DFT results

compound & symmetry & case & method & average electron effective mass [m_e] \\
\hline
MgS4SeZn4 & R3m, rhombohedral & uniaxially strained by +1.5% along [1-100] & LDA & 0.17 \\